DFT results

compound  system  theory  remark  result
(0001) face of bare cobalt  ordered monolayer of the phosphonic acid C12H11O3P (R-PO(OH)2 → RPO3H* + ½ H2, R = biphenyl-4-yl), 3.81 molecules per nm², 2 per cell  rev-vdW-DF2  this kind of calculation missed its lab check; such changes were mostly too negative  ΔΦ -2.36 eV
bare Au(111)  ordered monolayer of the carboxylic acid C7HF5O2 (R-COOH → RCOO* + ½ H2, R = pentafluorophenyl), 3.92 molecules per nm², 2 per cell  optB88-vdW on rev-vdW-DF2 geometries  this kind of calculation missed its lab check; such changes were mostly too negative; noisy by about 0.05 eV; without the herringbone reconstruction  ΔΦ 0.92 eV
bare GaN(10-10)  ordered monolayer of the phosphonic acid C12H11O3P (R-PO(OH)2 → RPO3H* + H*, R = biphenyl-4-yl, H* on a surface anion), 2.43 molecules per nm², 2 per cell  r2SCAN+rVV10 on rev-vdW-DF2 geometries  this kind of calculation missed its lab check; such changes were mostly too negative; protons moved, so the layer isn't quite the equation's product  work function shift relative to the uncoated surface, from the vacuum potential step in the absence of band bending 1.23 eV
(111) face of bare platinum  ordered monolayer of the carboxylic acid C13H26O2 (R-COOH → RCOO* + ½ H2, R = dodecyl), 5 molecules per nm², 1 per cell  r2SCAN+rVV10 on rev-vdW-DF2 geometries  this kind of calculation missed its lab check; such changes were mostly too negative  ΔΦ -2.19 eV
bare Al(111)  ordered monolayer of the phosphonic acid C18H39O3P (R-PO(OH)2 → RPO3* + H2, R = octadecyl), 4.84 molecules per nm², 1 per cell  rev-vdW-DF2  this kind of calculation missed its lab check; such changes were mostly too negative; a thicker slab binds a little more weakly; the molecules pull a cation off the surface, and may etch it  ΔΦ -1.80 eV
(111) face of bare nickel  ordered monolayer of the carboxylic acid C12H24O3 (R-COOH → RCOO* + ½ H2, R = 11-hydroxyundecyl), 5.5 molecules per nm², 2 per cell  optB88-vdW on rev-vdW-DF2 geometries  this kind of calculation missed its lab check; such changes were mostly too negative; noisy by about 0.05 eV  ΔΦ -1.63 eV
bare monoclinic ZrO2(001)  ordered monolayer of the amine C8H19N (R-NH2 → RNH2*, R = octyl), 2.48 molecules per nm², 2 per cell  BEEF-vdW on rev-vdW-DF2 geometries  this kind of calculation missed its lab check; such changes were mostly too negative; the surface may rebuild to a lower form; includes a rearrangement of the surface  work function shift relative to the uncoated surface, from the vacuum potential step in the absence of band bending -1.57 eV
bare Ti(0001)  ordered monolayer of the amine C12H27N (R-NH2 → RNH2*, R = dodecyl), 4.49 molecules per nm², 1 per cell  optB88-vdW on rev-vdW-DF2 geometries  this kind of calculation missed its lab check; r2SCAN+rVV10's magnetism here may be an artefact; such changes were mostly too negative; noisy by about 0.05 eV; without spin, though the layer may be magnetic  ΔΦ -2.67 eV
uncoated rutile-phase TiO2(110)  ordered monolayer of the carboxylic acid C3H6O2 (R-COOH → RCOO* + H*, R = ethyl, H* on a surface anion), 3.49 molecules per nm², 2 per cell  rev-vdW-DF2  this kind of calculation missed its lab check; sensitive to the slab's thickness; such changes were mostly too negative; protons moved, so the layer isn't quite the equation's product  work function shift relative to the uncoated surface, from the vacuum potential step in the absence of band bending -1.89 eV
bare tetragonal SrTiO3(001), SrO-ended  ordered monolayer of the amine C6H7N (R-NH2 → RNH2*, R = phenyl), 2.2 molecules per nm², 2 per cell  r2SCAN+rVV10 on rev-vdW-DF2 geometries  this kind of calculation missed its lab check; such changes were mostly too negative; protons moved, so the layer isn't quite the equation's product  work function shift relative to the uncoated surface, from the vacuum potential step in the absence of band bending 1.04 eV
(110) face of bare tantalum  ordered monolayer of the phosphonic acid C6H7O3P (R-PO(OH)2 → RPO3* + H2, R = phenyl), 3.72 molecules per nm², 2 per cell  r2SCAN+rVV10 on rev-vdW-DF2 geometries  this kind of calculation missed its lab check; such changes were mostly too negative  ΔΦ -2.98 eV
clean α-Al2O3(1-102) surface  ordered monolayer of the phosphonic acid C4H11O3P (R-PO(OH)2 → RPO3H* + H*, R = butyl, H* on a surface anion), 2.74 molecules per nm², 2 per cell  BEEF-vdW on rev-vdW-DF2 geometries  this kind of calculation missed its lab check; such changes were mostly too negative; protons moved, so the layer isn't quite the equation's product  work function shift relative to the uncoated surface, from the vacuum potential step in the absence of band bending -0.40 eV
adsorbate-free AlN(10-10)  ordered monolayer of the alcohol C10H5F17O (R-OH → RO* + H*, R = 1H,1H,2H,2H-perfluorodecyl, H* on a surface anion), 2.59 molecules per nm², 2 per cell  r2SCAN+rVV10 on rev-vdW-DF2 geometries  this kind of calculation missed its lab check; such changes were mostly too negative  work function shift relative to the uncoated surface, from the vacuum potential step in the absence of band bending -0.62 eV
adsorbate-free hexagonal-phase La2O3(0001)  ordered monolayer of the carboxylic acid C7H6O2 (R-COOH → RCOO* + H*, R = phenyl, H* on a surface anion), 2.99 molecules per nm², 2 per cell  r2SCAN+rVV10 on rev-vdW-DF2 geometries  this kind of calculation missed its lab check; such changes were mostly too negative; includes a rearrangement of the surface  work function shift relative to the uncoated surface, from the vacuum potential step in the absence of band bending -0.95 eV
uncoated rutile-phase SnO2(110)  ordered monolayer of the thiol C6H6S (R-SH → RS* + H*, R = phenyl, H* on a surface anion), 2.33 molecules per nm², 1 per cell  r2SCAN+rVV10 on rev-vdW-DF2 geometries  this kind of calculation missed its lab check; sensitive to the slab's thickness; such changes were mostly too negative  work function shift relative to the uncoated surface, from the vacuum potential step in the absence of band bending -0.98 eV
H-terminated Si(110) (one H per surface Si atom)  ordered monolayer of the alkene C12H7F17 (Si-H* + R-CH=CH2 → Si-CH2CH2R*, R = 1H,1H,2H,2H-perfluorodecyl), 2.39 molecules per nm², 1 per cell  r2SCAN+rVV10 on rev-vdW-DF2 geometries  this kind of calculation missed its lab check; such changes were mostly too negative  work function shift relative to the uncoated surface, from the vacuum potential step in the absence of band bending -0.22 eV
adsorbate-free wurtzite-structure ZnO(10-10)  ordered monolayer of the phosphonic acid C11H26NO3P (R-PO(OH)2 → RPO3H* + H*, R = 11-aminoundecyl, H* on a surface anion), 2.98 molecules per nm², 1 per cell  r2SCAN+rVV10 on rev-vdW-DF2 geometries  this kind of calculation missed its lab check; such changes were mostly too negative  work function shift relative to the uncoated surface, from the vacuum potential step in the absence of band bending -1.31 eV
bare RuO2(110)  ordered monolayer of the sulfonic acid C12H26O3S (R-SO3H → RSO3* + H*, R = dodecyl, H* on a surface anion), 2.55 molecules per nm², 1 per cell  r2SCAN+rVV10 on rev-vdW-DF2 geometries  this kind of calculation missed its lab check; r2SCAN+rVV10's magnetism here may be an artefact; such changes were mostly too negative; without spin, though the layer may be magnetic  ΔΦ -1.00 eV
bare Ru(0001)  ordered monolayer of the carboxylic acid C7H5F9O2 (R-COOH → RCOO* + ½ H2, R = 1H,1H,2H,2H-perfluorohexyl), 2.65 molecules per nm², 1 per cell  r2SCAN+rVV10 on rev-vdW-DF2 geometries  this kind of calculation missed its lab check; such changes were mostly too negative  ΔΦ -0.80 eV
bare NiAl(110)  ordered monolayer of the alkyne C6H10 (R-C≡CH → RCC* + ½ H2, R = butyl), 3.46 molecules per nm², 2 per cell  rev-vdW-DF2  this kind of calculation missed its lab check; such changes were mostly too negative  ΔΦ -1.41 eV
4H-SiC(0001), with one OH on each top Si atom  ordered monolayer of the aminosilane C15H33NSi (O-H* + R-SiMe2(NMe2) → O-SiMe2R* + HNMe2, R = undec-10-enyl), 2.04 molecules per nm², 1 per cell  BEEF-vdW on rev-vdW-DF2 geometries  this kind of calculation missed its lab check; on the hexagonally stacked one of this polytype's two terraces; such changes were mostly too negative; the uncoated slab has two close forms, which differ in work function; the reference surface relaxed to a lower form  work function shift relative to the uncoated surface, from the vacuum potential step in the absence of band bending -0.29 eV
bare WC(0001), ending in W  ordered monolayer of the carboxylic acid C11H5F17O2 (R-COOH → RCOO* + ½ H2, R = 1H,1H,2H,2H-perfluorodecyl), 3.42 molecules per nm², 1 per cell  optB88-vdW on rev-vdW-DF2 geometries  this kind of calculation missed its lab check; such changes were mostly too negative; noisy by about 0.05 eV; a carboxylate has bent over, and binds through its carbon too  ΔΦ 0.44 eV
bare MgO(100)  ordered monolayer of the amine C12H27N (R-NH2 → RNH2*, R = dodecyl), 4.55 molecules per nm², 2 per cell  r2SCAN+rVV10 on rev-vdW-DF2 geometries  this kind of calculation missed its lab check; such changes were mostly too negative  work function shift relative to the uncoated surface, from the vacuum potential step in the absence of band bending -1.49 eV
(110) face of bare niobium  ordered monolayer of the thiol C18H38S (R-SH → RS* + ½ H2, R = octadecyl), 5.21 molecules per nm², 2 per cell  optB88-vdW on rev-vdW-DF2 geometries  this kind of calculation missed its lab check; such changes were mostly too negative; noisy by about 0.05 eV  ΔΦ -2.22 eV
(111) face of bare rhodium  ordered monolayer of the thiol C6H6S (R-SH → RS* + ½ H2, R = phenyl), 4.6 molecules per nm², 2 per cell  BEEF-vdW on rev-vdW-DF2 geometries  this kind of calculation missed its lab check; such changes were mostly too negative  ΔΦ -2.05 eV
pristine m-HfO2(-111)  ordered monolayer of the thiol C6HF5S (R-SH → RS* + H*, R = pentafluorophenyl, H* on a surface anion), 3.44 molecules per nm², 3 per cell  rev-vdW-DF2  this kind of calculation missed its lab check; such changes were mostly too negative; protons moved, so the layer isn't quite the equation's product  work function shift relative to the uncoated surface, from the vacuum potential step in the absence of band bending 0.45 eV
β-Si3N4(0001) with 6.0 OH and 6.0 NH per nm²  ordered monolayer of the silanetriol C6H7F9O3Si (O-H* + R-Si(OH)3 → O-Si(OH)2R* + H2O, R = 1H,1H,2H,2H-perfluorohexyl), 2 molecules per nm², 1 per cell  r2SCAN+rVV10 on rev-vdW-DF2 geometries  this kind of calculation missed its lab check; such changes were mostly too negative; the silanes aren't cross-linked  work function shift relative to the uncoated surface, from the vacuum potential step in the absence of band bending -1.41 eV
uncoated rutile-phase GeO2(110)  ordered monolayer of the sulfonic acid C6H6O3S (R-SO3H → RSO3* + H*, R = phenyl, H* on a surface anion), 4.2 molecules per nm², 3 per cell  rev-vdW-DF2  this kind of calculation missed its lab check; sensitive to the slab's thickness; such changes were mostly too negative; not every molecule is bonded to the surface; protons moved, so the layer isn't quite the equation's product  work function shift relative to the uncoated surface, from the vacuum potential step in the absence of band bending -2.60 eV
(100) face of bare copper  ordered monolayer of the sulfonic acid C10H5F17O3S (R-SO3H → RSO3* + ½ H2, R = 1H,1H,2H,2H-perfluorodecyl), 2.25 molecules per nm², 1 per cell  rev-vdW-DF2  this kind of calculation missed its lab check; such changes were mostly too negative  ΔΦ -1.05 eV
(111) face of bare silver  ordered monolayer of the sulfonic acid C12H26O3S (R-SO3H → RSO3* + ½ H2, R = dodecyl), 3.97 molecules per nm², 2 per cell  rev-vdW-DF2  this kind of calculation missed its lab check; such changes were mostly too negative  ΔΦ -1.02 eV
bare Ir(111)  ordered monolayer of the alkyne C8H6 (R-C≡CH → RCC* + ½ H2, R = phenyl), 4.49 molecules per nm², 2 per cell  rev-vdW-DF2  this kind of calculation missed its lab check; such changes were mostly too negative  ΔΦ -2.48 eV
adsorbate-free ZrN(100)  ordered monolayer of the phosphonic acid C4H11O3P (R-PO(OH)2 → RPO3H* + ½ H2, R = butyl), 4.77 molecules per nm², 1 per cell  optB88-vdW on rev-vdW-DF2 geometries  this kind of calculation missed its lab check; such changes were mostly too negative; noisy by about 0.05 eV  ΔΦ 0.23 eV